We ran r²SCAN on Pt3ScLa2Si4 [P-4m2, #115] and found that its d_NN(Pt–Si) is 2.44 angstrom, its d_NN(Sc–Si) is 2.67 angstrom and its d_NN(La–Si) is 3.24 angstrom. We ran r2SCAN+rVV10 on GeO [Pca21, #29] and found that its bulk modulus K is 24 GPa. We ran r2SCAN with spin–orbit coupling on MgMoO4·H2O [P-1] and found that its valence-band spin splitting is 0.00 meV, its spin-splitting coefficient α_VB is 0.00 eV Å, its conduction-band spin splitting Δ_c is 0.00 meV and its k-linear conduction-band spin-splitting coefficient is 0.00 eV Å. We ran r²SCAN on RuNi3Y4 [P4/mmm, #123] and found that its real part of the dielectric function at 633 nm is -2.7 and its imaginary part of the dielectric constant at a wavelength of 633 nm is 12. When AlMo2Ti3 [P4/mmm, #123] is calculated with r²SCAN, the average volume per atom is 16.0 A^3/atom. We ran r2SCAN+U on CsBa2NpI8 [P2/m] and found that its average volume per atom is 54.3 A^3/atom. When Sc2NbC2 [R-3m] is calculated with r²SCAN, the Im ε_inter at ħω = 0.5 eV is 20, the Im ε_inter at ħω = 0.75 eV is 13, the Im ε_inter at ħω = 1 eV is 12, the Im ε_inter at ħω = 1.25 eV is 24, the Im ε_inter at ħω = 1.5 eV is 25 and the Im ε_inter at ħω = 2 eV is 11. When Bi2GaHf6 [P-62m, #189] is calculated with r²SCAN, the stiffness matrix element C11 is 199 GPa, the stiffness matrix element C12 is 88.5 GPa, the stiffness matrix element C13 is 79.7 GPa, the stiffness matrix element C33 is 151 GPa and the stiffness matrix element C44 is 63.8 GPa. When Ga2Pd4ScY [P-6m2, #187] is calculated with r²SCAN, the CIE 1976 lightness is 70, the CIELAB a* (+ red, − green) is 16, the b* is -3 and the chroma (C*_ab) is 16. We ran r²SCAN on SnBa4P [P4/mmm, #123] and found that its on-site magnetic moment m_Ba is 0.05 μ_B. When Ru3ZnAl4 [P4/mmm] is calculated with r²SCAN, the real part of the dielectric function at 633 nm is 0.74 and the imaginary part of the dielectric constant at a wavelength of 633 nm is 17. When C12H12Cl2CuN8O8 [C2/m, #12] is calculated with r2SCAN+rVV10, the zz component of the Cu electric-field-gradient tensor in its principal axis system is -5.46 ×10²¹ V/m², the EFG asymmetry parameter η at the Cu site is 0.00, the magnitude of C_Q(Cu) is 29.1 MHz, the highest Cu NQR frequency is 14.5 MHz, the zz component of the Cl electric-field-gradient tensor in its principal axis system is 1.18 ×10²¹ V/m² and the EFG asymmetry parameter η at the Cl site is 0.32.